Calculated properties

Mg₃Pt₂Au intermetallic (P4/mmm) by PET-OMAD-S (machine-learned potential) -> formation energy per atom -0.73 eV per atom
osmium ruthenium phosphide OsRuP₄ (P2/m), at the lattice parameters of OsRuAs₄ by r2SCANh -> calculated minimum vertical band gap 1.506 eV
TiP (titanium phosphide) (R3m) by r2SCAN -> D(E) averaged from about 0.2 eV below to about 0.2 eV above EF 0.350 states/eV per atom, mean carrier speed at the Fermi energy 2.737 10⁵ m/s, direction-averaged Drude plasma frequency 2.044 eV, ab-plane unscreened plasma frequency 2.274 eV, direction-averaged resistivity scaling figure of merit (ρ0λ) 34.15 10⁻¹⁶ Ω m², resistivity–mean free path product in the basal plane 28.13 10⁻¹⁶ Ω m²
Ba₆SSe₃Te₂ (C2/m) by r2SCAN -> lattice parameter a 20.82 Å, cell parameter along the b axis 4.769 Å, unit cell dimension c 9.569 Å, density ρ 4.843 g/cm^3, mean distance to the closest neighbouring atom 3.320 Å, β angle of the conventional unit cell 103.3 degrees
ZrSn₆ intermetallic (Fm3̄m) by r2SCAN (remark: doubtful: the k-mesh, or the interpolation on it, may be too coarse) -> D(E) averaged from about 0.2 eV below to about 0.2 eV above EF 0.655 states/eV per atom
CdBe₃S₂Te₂ (Pm) by r2SCAN -> volume per atom 21.1 Å³ per atom
MgCd₄Te₂Se₃ (P1) by HSE06 (remark: doubtful: it includes the strain energy of another functional's geometry) -> formation energy per atom -0.80 eV per atom
chalcopyrite silver aluminum selenide by DD-r2SCANH -> calculated Eg 2.60 eV [experiment: band gap 2.55 eV (chalcopyrite)]
HfAu4Si (Cmmm), on the lattice of HfAu4Ga by r2SCAN -> calculated Eg 0.00 eV
PdCu₂ intermetallic (Fd3̄m) by PBEsol -> D(E) averaged from about 0.2 eV below to about 0.2 eV above EF 0.345 states/eV per atom
Y₂Se₃ (yttrium(III) selenide) (R3̄m), at the lattice parameters of Sc₂Se₃ by TPSSh -> calculated Eg 1.81 eV
Sr3NiO4 (R-3c) by SOGGA -> formation energy per atom -2.22 eV per atom